Calculations on *CH2 → *CH + *H over Ir(100) with harmonic transition-state theory on optB88-vdW//rev-vdW-DF2 (remark: the same calculation in rev-vdW-DF2 missed its lab check on barriers) yield a log₁₀ of the forward rate constant k_f (s⁻¹) at 200 °C of 10.4, a log₁₀ of the forward rate constant k_f (s⁻¹) at 300 °C of 10.9, a log₁₀ of the forward rate constant k_f (s⁻¹) at 400 °C of 11.3 and a common logarithm of the rate constant of the back reaction in s⁻¹ per site, at 300 °C and unit coverages of 3.9.
With harmonic transition-state theory on r2SCAN+rVV10//rev-vdW-DF2, we obtain for (CH3)2NNH2* → N(CH3)2* + NH2* on C6H6-precovered Mo(110) (1.7 C6H6/nm²) (1.75 nm² of surface per periodic cell) (remark: the same calculation in rev-vdW-DF2 missed its lab check on clean surfaces' barriers; may be too fast, as any rise to the separated fragments isn't counted) a log₁₀ of the forward rate constant k_f (s⁻¹) at 200 °C of 10.6, a log₁₀ of the forward rate constant k_f (s⁻¹) at 300 °C of 11.1 and a log₁₀ of the forward rate constant k_f (s⁻¹) at 400 °C of 11.5.
With harmonic transition-state theory on rev-vdW-DF2, we obtain for CH3CH2I* → CH3CHI* + H* on Rh(111) precovered with 9.9 F/nm² (1.01 nm² of surface per periodic cell) (remark: this method missed its lab check on clean surfaces' barriers) a log₁₀ of the forward rate constant k_f (s⁻¹) at 200 °C of 5.3, a log₁₀ of the forward rate constant k_f (s⁻¹) at 300 °C of 6.5 and a log₁₀ of the forward rate constant k_f (s⁻¹) at 400 °C of 7.4.
Calculations on the dissociation of adsorbed Al(CH3CH(CH2)CH3)Cl into adsorbed AlCl and CH3CH(CH2)CH3 on Al-terminated NiAl(100) with harmonic transition-state theory on rev-vdW-DF2 (remark: this method missed its lab check on barriers; the saddle has no imaginary mode on a rigid slab; the barrier may be too low, as DFT didn't follow the whole path) yield a log₁₀ of the forward rate constant k_f (s⁻¹) at 200 °C of 9.5, a log₁₀ of the forward rate constant k_f (s⁻¹) at 300 °C of 10.0, a log₁₀ of the forward rate constant k_f (s⁻¹) at 400 °C of 10.4 and a common logarithm of the rate constant of the back reaction in s⁻¹ per site, at 300 °C and unit coverages of 5.0.
Calculations on the reaction Ru(cyclo[CCHCHCHCH])(Cp)* → Ru(Cp)* + cyclo[CCHCHCHCH]* on Ru(10-11) with harmonic transition-state theory on optB88-vdW//rev-vdW-DF2 (remark: the same calculation in rev-vdW-DF2 missed its lab check on barriers; an adsorbate's ring lies on the surface, and has nearly left its metal) yield a log₁₀ of the forward rate constant k_f (s⁻¹) at 200 °C of 6.5, a log₁₀ of the forward rate constant k_f (s⁻¹) at 300 °C of 7.6 and a log₁₀ of the forward rate constant k_f (s⁻¹) at 400 °C of 8.4.